Calculated properties

We ran rev-vdW-DF2 on Ru(acac)3 adsorbed on Al-terminated RuAl(100) precovered with 14.9 Al per nm² (1.61 nm² cell, acac: acetylacetonate) (remark: the layer is metastable) and found that its shortest bond from adsorbate Ru to surface Al is 2.54 Å, its shortest bond from adsorbate O to surface Al is 1.78 Å, its shortest bond from adsorbate C to surface Al is 2.09 Å, its longest C-C bond length within the adsorbate is 1.52 Å, its longest Ru-O bond length within the adsorbate is 2.26 Å and its longest C-O bond length within the adsorbate is 1.52 Å.